DFT results

Task: estimate the rev-vdW-DF2 result for the band of the bend of OH bonded to Si (3 modes per cell) at the reacting site after the step O-H* + HfCl4 → O-HfCl3* + HCl on amorphous SiO$_{2}$ with a surface OH density of 4.1 nm⁻² (simulation cell of 1.5 nm²) (remark: not checked against measurements; one small patch, and a learned potential made the glass; the product may have lower forms).
Answer: infrared intensity (per cell, field normal to the surface) 31 km/mol

Task: estimate the GGA-PBEsol result for the band of the wag of AsH2 bonded to Si (one mode per cell) at the reacting site after the step AsH3(g) → AsH2* + H* (at two bonded surface atoms (bare Si and bare Si)) on otherwise H-covered Si(110) (1.3 nm² cell) (remark: not checked against measurements; the product may have lower forms).
Answer: infrared intensity (per cell, field normal to the surface) 2.6 km/mol